DFT results

Within r2SCAN, MnThSi2 (space group Cmcm, #63) is found to have an energy of formation of -0.6 eV per atom.
ZrAl2O5 (space group P-1, #2) was studied in r2SCAN, where its energy of formation equals -3.4 eV per atom.
TaAgSb2Te6 (space group Cm, #8) was studied in r2SCAN+rVV10, where its energy of formation equals -0.1 eV per atom.
Within r2SCAN+U, Mn3NiMg4O8 (space group R-3m, #166) is found to have an energy of formation of -2.4 eV per atom.
Within r2SCAN+rVV10, Zn3TeSe2O4 (space group P2_1, #4) is found to have an energy of formation of -1.1 eV per atom.
zinc gallium sulfide (ZnGa2S4) (space group Fd-3m, #227) was studied in r2SCAN, where its energy of formation equals -0.8 eV per atom.
Within r2SCAN, HfRhAg3O5 (space group P31m, #157) is found to have an energy of formation of -1.4 eV per atom.
Within r2SCAN+U, Zn3VO5 (space group C2) is found to have an energy of formation of -1.9 eV per atom.
Within r2SCAN+rVV10, CdOI2 (space group P-1) (no spin) is found to have an energy of formation of -0.6 eV per atom.
Within r2SCAN+rVV10, Ni3WP5 (space group C2/m, #12) is found to have an energy of formation of -0.4 eV per atom.
indium metal (In) (space group R-3m, #166) was studied in r2SCAN, where its energy of formation equals 0.0 eV per atom.
Within r2SCAN, Ru3V (space group Pm-3m, #221) is found to have an energy of formation of -0.1 eV per atom.
β-LiAsSe2 was studied in r2SCAN+rVV10, where its energy of formation equals -0.6 eV per atom.
La2GeTe4 (space group P4/mmm) was studied in r2SCAN+rVV10, where its energy of formation equals -1.1 eV per atom.
Cd2CuO3 (space group Immm, #71) was studied in r2SCAN+U, where its energy of formation equals -1.1 eV per atom.
Within r2SCAN, Ga2ZnGeN4 (space group Cmc2_1, #36) is found to have an energy of formation of -0.5 eV per atom.
Co13Ca3C2 (space group P6/mmm, #191) was studied in r2SCAN, where its energy of formation equals 0.1 eV per atom.
PdV3Sb3 (space group P2_1/c, #14) was studied in r2SCAN+rVV10, where its energy of formation equals -0.3 eV per atom.
Within r2SCAN+rVV10, Au2Mn (space group Cmcm, #63) is found to have an energy of formation of -0.3 eV per atom.
VCaO3 (space group P2_1/m, #11) was studied in r2SCAN, where its energy of formation equals -3.0 eV per atom.
Bi2SiSe5 (space group R-3m, #166) was studied in r2SCAN+rVV10, where its energy of formation equals -0.2 eV per atom.
Within r2SCAN, aluminium orthophosphate (AlPO4) (space group Cmmm, #65) is found to have an energy of formation of -2.5 eV per atom. In the lab, AlPO4 (phase not stated) shows a formation enthalpy of -1733.8 kJ/mol, or -2.9949 eV/atom (single crystal, 298 K).
Within r2SCAN+rVV10, GeS4 (space group P1, #1) (non-spin-polarized) is found to have an energy of formation of -0.2 eV per atom.
CdSr2O3 (space group P-3m1, #164) was studied in r2SCAN+rVV10, where its energy of formation equals -2.5 eV per atom.